Simulation summary

Q: What does HSE06 ΔSCF on r2SCAN geometries give for an O atom (of a hydroxyl; neighbours Ga at 1.90 Å (which has 5 O), In at 2.22 Å (6 O), In at 2.54 Å (4 O); H at 0.977 Å; 0.98 Å from the defect) at interstitial H (charge -1; as a hydroxyl; nearest metals Ga at 2.3 Å, In at 2.7 Å, In at 2.8 Å, In at 3.1 Å and Ga at 3.2 Å) in amorphous 2:3:1 indium-gallium-zinc oxide (remark: a learned potential made the glass; it may ionize in a larger cell; metals trap two of the electrons, and in HSE06 such forms are almost never as stable as charge +1; without the cell's charged background, about 0.2 eV higher per unit of positive charge)?
A: The core-level O 1s binding-energy shift (relative to its element's mean in the defect-free film) is 1.63 eV.

Q: What does r2SCAN ΔSCF give for the O atom (of those within 4 Å) whose 1s level changes most at an O vacancy (charge +2) in amorphous In-Ga-Zn oxide (In:Ga:Zn = 1:4:1) (remark: not checked against measurements; a learned potential made the glass; without the cell's charged background, about 0.2 eV higher per unit of positive charge; most sites include a lasting rearrangement of the glass)?
A: The core-level O 1s binding-energy shift (relative to its element's mean in the defect-free film, mean over the 3 sites where it's bonded to 2 In and 2 Ga) is 0.28 eV, the core-level O 1s binding-energy shift (relative to its element's mean in the defect-free film, mean over the 5 sites where it's bonded to 1 In and 2 Ga) is -0.11 eV and the core-level O 1s binding-energy shift (relative to its element's mean in the defect-free film, mean over the 3 sites where it's bonded to 1 In, 1 Ga and 1 Zn) is -0.21 eV.

Task: estimate the r2SCAN ΔSCF result for an O atom (neighbours Ga at 1.86 Å (which has 4 O), Ga at 1.89 Å (4 O), In at 2.17 Å (7 O); 3.36 Å from the defect) at an O vacancy (charge +2; the missing O was bonded to 1 Ga and 2 Zn; nearest metals Zn at 2.3 Å, Zn at 2.4 Å, Zn at 2.9 Å, Ga at 3.0 Å and Ga at 3.1 Å) in amorphous In-Ga-Zn oxide (In:Ga:Zn = 1:3:6) (remark: not checked against measurements; a learned potential made the glass; includes a lasting rearrangement of the glass; without the cell's charged background, about 0.2 eV higher per unit of positive charge).
Answer: core-level O 1s binding-energy shift (relative to its element's mean in the defect-free film) 0.59 eV

Task: estimate the HSE06 ΔSCF on r2SCAN geometries result for the O atom (of those within 4 Å) whose 1s level changes most at interstitial H (charge -1) in a-InGaZnO$_{4}$ cooled at a rate of 3 × 10¹² K/s (remark: not checked against measurements; a learned potential made the glass; without the cell's charged background, about 0.2 eV higher per unit of positive charge; most sites include a lasting rearrangement of the glass; most sites probably have a lower form).
Answer: core-level O 1s binding-energy shift (relative to its element's mean in the defect-free film, mean over 31 sites) -0.32 eV, core-level O 1s binding-energy shift (relative to its element's mean in the defect-free film, lowest of 31 sites) -1.16 eV, core-level O 1s binding-energy shift (relative to its element's mean in the defect-free film, highest of 31 sites) 0.77 eV and core-level O 1s binding-energy shift (relative to its element's mean in the defect-free film, mean over the 5 sites where it's bonded to 1 In and 2 Ga) -0.27 eV

Task: estimate the HSE06 ΔSCF on r2SCAN geometries result for an O atom (neighbours In at 2.13 Å (which has 6 O), In at 2.14 Å (5 O), In at 2.16 Å (6 O)) in amorphous indium gallium oxide with an atomic In:Ga ratio of 1:1 (quenched sample no. 5, free of defects) (remark: not checked against measurements; a learned potential made the glass).
Answer: core-level O 1s binding-energy shift (relative to its element's mean in the defect-free film) -0.63 eV

Task: estimate the HSE06 ΔSCF result for an O atom (bonded to 2 Si at 1.63 to 1.67 Å with an angle of 134°; 2.9 Å from the defect's centre; 0.3 Å into the amorphous SiO2 from the interface) at a Si dangling bond (backed by two O and one Si) with added OH (charge 0; 1.6 Å into the amorphous SiO2 from the interface) in a stack of Si(110)–SiO$_{2}$ interface (remark: atoms' shifts narrowly missed their lab check; one small model of the interface).
Answer: core-level O 1s binding-energy shift (relative to the same atom without the defect) 0.19 eV

Task: estimate the PBEsol ΔSCF on r2SCAN geometries result for Al on Zr's site next to Ti on Hf's site in HfZrO4 in Pc (polar orthorhombic phase, Hf and Zr in alternate (001) planes, charge -1, atom: O with 1 Ti at 1.89 Å, 1 Zr at 2.06 Å and 1 Hf at 2.17 Å, 1.9 Å from the defect) (remark: such values missed their lab check).
Answer: core-level O 1s binding-energy shift (relative to the same site in the perfect crystal) -0.70 eV and core-level O 1s binding-energy shift (relative to the mean over O's sites in the perfect crystal) -0.48 eV

Task: estimate the r2SCAN ΔSCF result for an O atom (neighbours In at 2.07 Å (which has 5 O), In at 2.12 Å (6 O), In at 2.13 Å (6 O); 2.69 Å from the defect) at interstitial H (charge -1; as H on metal; nearest metals In at 1.8 Å, Ga at 2.3 Å, In at 2.9 Å, In at 2.9 Å and In at 3.7 Å) in amorphous 10:1:1 indium-gallium-zinc oxide (remark: not checked against measurements; a learned potential made the glass; usually not the lowest form at this charge; without the cell's charged background, about 0.2 eV higher per unit of positive charge).
Answer: core-level O 1s binding-energy shift (relative to its element's mean in the defect-free film) -0.39 eV